According to hybrid DFT (HSE06), orthorhombic NbTiAl (Imma) (lattice parameters set to NbVAl values) has a calculated band gap of 0.0 eV.
At the hybrid DFT (HSE06) level, tetragonal SeO2 (P4_12_12) shows a calculated band gap of 3.7 eV.
According to evGW@r2SCAN, rhombohedral BaTiO3 (R3m) has a calculated band gap of 4.8 eV. Experimentally, BaTiO3 (phase not stated) has a band gap of 3.41 eV (polycrystal, thermal gap extrapolated to 0 K from high-temperature redox enthalpies, high-temperature equilibrium conductivity).
At the DFT (PBEsol) level, hexagonal Rb2O (P6_3/mmc) (remark: doubtful: the gap is so narrow that the bands may be crossed or inverted) shows a calculated band gap of 0.1 eV.
According to HSE12, trigonal Lu2ZrN3 (P-3m1) has a calculated band gap of 0.0 eV.
At the HISS level, orthorhombic AgLiTe (Pnma) (lattice parameters set to NaLiTe values) shows a calculated band gap of 1.9 eV.
At the hybrid DFT (HSE06) level, cubic CuCoZnGa (F-43m) shows a calculated band gap of 0.0 eV.
According to TPSS, β-SrCN2 (pressure: 2 GPa) has a calculated band gap of 3.7 eV.